Computed values

DFT-PBEsol run on (101) tetragonal Ta8Mo surface in I4/mmm, slab thickness = 12.3 Å (remark: doubtful) finished: density of states within about 0.2 eV of the Fermi level = 1.045 states/eV per atom